Calculations on a neutral O vacancy (site 2 of 8) in Cd3Ga2HfO8 (Cm) (28-atom cell, from the pure elements) with MACE-MPA-0+D3(BJ) (machine-learned potential) yield a defect formation enthalpy ΔHf of 4.51 eV. With optB88-vdW, we obtain for Mo₉Nb₂Ta (Immm) a N(E) within ~0.4 eV of EF of 0.541 states/eV per atom. Calculations on a neutral Sn vacancy in Ga₂MgO₆Sn (P-3m1) (40-atom supercell, referenced to the pure elements) with mBEEF (remark: doubtful: it includes the strain energy of another functional's geometry) yield a defect formation enthalpy ΔHf of 9.85 eV. With MACE-MPA-0 (machine-learned potential), we obtain for the (101) surface of HoCuAs2 (P4/nmm) (3.6 Å film) a surface energy per unit area of 0.90 J m⁻². Calculations on In at the Si position in AlCaFO₄Si (C2/c) (site fraction 1/4) with hybrid DFT (HSE06) yield a calculated max. energy gap near EF of 4.322 eV, a calculated ε(lowest unoccupied) − ε(highest occupied) of 1.613 eV, a total magnetization of the cell of 1 μ_B and a largest local magnetic moment (spin contribution) of 0.443 μ_B. Calculations on a (001)-oriented Pd₁₂W surface (Im-3) (11.0 Å thick film) with hybrid DFT (HSE06) yield an electron work function of 4.94 eV. With DFT (PBEsol), we obtain for a neutral Te antisite on the Ag site (5-fold site) in Ag₃S₃Te (P2₁/m) (28-atom supercell) a N(E) within ~0.4 eV of EF of 0.349 states/eV per atom. With hybrid DFT (HSE06), we obtain for a (100)-oriented ordered Cd₀.₂Zn₀.₈S₀.₈Se₀.₂ surface (I-4m2) (7.8 Å thick film) a calculated E_gap of 3.02 eV. With DFT (LDA), we obtain for GeTaV (P-62m) a calculated E_gap of 0.00 eV. With RS-DDH, we obtain for Li at the Mo position in tetragonal BaMoO₄ (site fraction 1/8) a calculated ε(lowest unoccupied) − ε(highest occupied) of 0.000 eV, a total magnetization of the cell of 5 μ_B and a largest local magnetic moment (spin contribution) of 1.068 μ_B. With PET-OMat-S (machine-learned potential), we obtain for Bi at the Se position (site 1 of 2) in a sheet of Sb₂Se₃ (site fraction 1/18) a substitution energy E_sub of 1.21 eV. With DFT (r2SCAN), we obtain for CdS₁₂Ta₅ (P3) (two widely spaced dopants) (remark: doubtful: it includes the strain energy of another functional's geometry) a pair interaction energy (negative = attractive) of -1.171 eV. Calculations on a (100)-oriented LaPdSb₂ surface (P4/nmm) (4.5 Å thick film) with DFT (r2SCAN) (remark: doubtful: it includes the strain energy of another functional's geometry) yield a surface energy per unit area of 0.75 J m⁻². Calculations on a neutral Au vacancy (next to 8 Au and 2 Cu) in Au₁₁CuSr (P-1) (26-atom supercell) with DFT (PBEsol) yield a N(E) within ~0.4 eV of EF of 0.283 states/eV per atom. Calculations on Cu₂HfSc₃ (P4mm) with hybrid DFT (HSE06) yield a N(E) within ~0.2 eV of EF of 0.743 states/eV per atom, a spin polarization near EF of 13.90 % and a largest local magnetic moment (spin contribution) of 0.224 μ_B. With hybrid DFT (HSE06), we obtain for the (110) surface of GaAlNAs (P2221) (3.6 Å film) an electron affinity χ of 2.97 eV.